Calculated properties

r²SCAN on HSE06 geometries gives the Zn_Ga-Vac_As associate in GaAs (gallium arsenide) (charge +1, spin 1/2, about Cs symmetry, nucleus: As with 4 Ga at 2.45 to 2.47 Å, 2.46 Å from the atom with the most spin, mean of 2 alike) (remark: this charge is never the stable one) a C_Q(⁷⁵As) of 28.9 MHz and a spin-up minus spin-down electron count in the atom's Voronoi cell of 0.038 electrons.